* In4Ga2P3As3 (Cm), -2% uniaxial strain along [001]: DFT (r2SCAN) volume 25 Å³ per atom
* HfC (P3m1, #156): rSCAN (remark: doubtful: it includes the strain energy of another functional's geometry) formation energy -0.1 eV per atom [measured: HfC (NaCl type, Fm-3m): formation enthalpy = -219 kJ/mol]
* Ca3Cu2O4Cl2 (I4/mmm), +1% biaxial strain in the (001) plane, other dimensions held: TPSS (remark: doubtful) density of states within about 0.4 eV of the Fermi level 0.151 states/eV per atom
* Sb2S3, two-dimensional crystal, biaxial in-plane strain ε = +1.5%: PBE0@PBE computed smallest direct gap 2.601 eV